| Formula | Space group | Case | Method | Remark | Result | experiment |
|---|---|---|---|---|---|---|
| Hf6N5 | C2/m | - | r²SCAN+rVV10 | - | theoretical energy band gap 0.00 eV | - |
| Sc2SbTe | P4/mmm | - | r²SCAN+SOC | - | N(E) within ~0.2 eV of E_F 0.498 states/eV per atom; Fermi velocity averaged over the Fermi surface 5.351 10⁵ m/s | - |
| Ge6C | R3m | neutral germanium vacancy defect (Vac_Ge) (site 8 of 12), supercell size: 42 atoms | r2SCAN meta-GGA | - | N(E) within ~0.4 eV of E_F 0.174 states/eV per atom | - |
| Al5Rh2Hf | I4/mmm | neutral hafnium-on-aluminum antisite (Hf_Al) (13-fold site), 40-atom cell, μ_i = μ_i(pure element) | HSE06 hybrid DFT | doubtful: it includes the strain energy of another functional's geometry | E_f 0.88 eV | - |
| Al6Au3Co | P3m1 | - | r2SCAN meta-GGA | - | a-axis length 4.240 angstrom; c-axis lattice parameter 10.45 angstrom | - |
| Cd2GeAs4 | Pnma | substitutional palladium impurity at the cadmium site (Pd_Cd), 1 in every 8 substituted | r²SCAN+D3(BJ) | - | energy of substitution 0.42 eV | - |
| Nb5SrO8 | P4/m | neutral oxygen vacancy defect (Vac_O) (site 2 of 2), supercell size: 28 atoms | r2SCAN meta-GGA | - | average nearest-neighbor outward relaxation at the defect site -0.005 angstrom; maximum host-atom displacement 0.088 angstrom | - |
| GeSe | - | substitutional aluminum impurity at the germanium site (Al_Ge) in a sheet, 3.7% Al-doped | DFT (PBEsol) | doubtful | IP 4.71 eV | - |
| BiPtBa | P-6m2 | neutral platinum vacancy defect (Vac_Pt), 24-atom cell, μ_i = μ_i(pure element) | PET-MAD-S 1.6 (machine-learned potential) | - | E_f 0.58 eV | - |
| (110)-oriented InNi2Zr2 surface | Cmmm | t_film = 3.8 Å | DFT (PBEsol) | - | WF 3.66 eV | - |
| TlLaSSe | R3m | - | SevenNet-0 (machine-learned potential) | - | elastic tensor component C44 13.49 GPa; Poisson's ratio (Voigt–Reuss–Hill average) 0.313; polycrystalline longitudinal sound velocity 3.012 km s⁻¹; transverse acoustic velocity v_T in polycrystalline form 1.572 km s⁻¹; Debye temperature (elastic) 166.4 K | - |
| Pd4LaSe2 | P42/mnm | substitutional potassium impurity at the lanthanum site (K_La), 1 in every 4 substituted | HSE06 hybrid DFT | - | N(E) within ~0.4 eV of E_F 0.400 states/eV per atom | - |
| Ba4Mg3Zn | P4/mmm | - | BEEF-vdW | - | N(E) within ~0.4 eV of E_F 0.975 states/eV per atom | - |
| GaInS3 | Cc | - | DFT-LDA | - | electron effective mass 0.19 mₑ | - |
| Sn2HfSiO6 | R3 | sheet, 3 layers | HSE06 hybrid DFT | doubtful | IP 5.01 eV | - |
| Fe2Si | P4/mmm | - | r2SCAN meta-GGA | doubtful: it includes the strain energy of another functional's geometry | E_f -0.15 eV/atom | Fe2Si (phase not stated): formation enthalpy -77.9 kJ/mol |
| MnC2O6 | R-3 | sheet, 4 layers | r²SCAN+rVV10 | doubtful: the result may have an error that comes from the set-up or the analysis | harmonic mean of the directional hole effective masses 1.461 mₑ | - |
| SnZr3 | Pm-3m | - | HSE06 hybrid DFT | - | N(E) within ~0.4 eV of E_F 0.874 states/eV per atom | - |
| (100)-oriented NiPt5GeSi2 surface | I-4m2 | t_film = 3.9 Å | PBEsol+DMFT | - | max. long-lived d moment (PM state) 0.230 Bohr magnetons; highest instantaneous on-site magnetic moment of the d electrons 1.007 Bohr magnetons; ratio of the quasiparticle effective mass to the band mass 1.246 | - |
| La3Cu | Imm2 | - | DFT (PBEsol) | - | N(E) within ~0.2 eV of E_F 1.097 states/eV per atom; Fermi velocity averaged over the Fermi surface 2.582 10⁵ m/s; modulus of rigidity (Hill average) 16.02 GPa; Hill Young's modulus E_H 41.95 GPa; Poisson's ratio (Voigt–Reuss–Hill average) 0.309; polycrystalline longitudinal sound velocity 2.863 km s⁻¹ | - |
| Pt2Pd2Sn | - | (100) film, about 9 Å thick ({100} on the underlying tetragonal axes) | DFT (PBEsol) | - | a-axis length 4.042 angstrom; b 6.201 angstrom; mean NN distance 2.696 angstrom; distance between the outermost atomic planes 8.318 angstrom | - |
| NiPdCo4 | P3m1 | - | r2SCAN meta-GGA | - | N(E) within ~0.2 eV of E_F 0.683 states/eV per atom; spin polarization ratio near the Fermi energy -59.63 %; modulus of rigidity (Hill average) 87.54 GPa; Hill Young's modulus E_H 230.3 GPa; elastic tensor component C11 353.9 GPa; elastic tensor component C12 165.6 GPa | - |
| Ga4Al3AsSb6 | Cm | Zn substituting for Ga (site 3 of 4), 1 in 12 | HSE06 hybrid DFT | - | theoretical energy gap between occupied and unoccupied states 0.000 eV | - |
| Al5Ta4 | I4/mmm | substitutional lead impurity at the aluminum site (Pb_Al) (next to 8 Al and 4 Ta), 1 in every 15 substituted | mBEEF | doubtful: it includes the strain energy of another functional's geometry | energy of substitution 2.09 eV | - |